{"compound": "Zr2RuIn", "space_group": "P4/mmm", "system": "at 16 GPa", "method": "PBEsol", "lowest optical phonon at the zone centre (negative if imaginary) [cm⁻¹]": 109.0}
{"compound": "Sr2MgAu", "space_group": "Amm2", "method": "r2SCAN+SOC", "density of states within about 0.2 eV of the Fermi level [states/eV per atom]": 0.653, "mean Fermi velocity [10⁵ m/s]": 4.152}